DFT results

compound	space group	functional	calculated band gap Eg [eV]
LiPdP	F-43m	DFT-HSE06	0.00
MgSc2HfO6	R3	HISS	7.28